L12 ScGa3 (Pm-3m) / r2SCAN (remark: doubtful) / mean Fermi velocity: 6.411 10⁵ m/s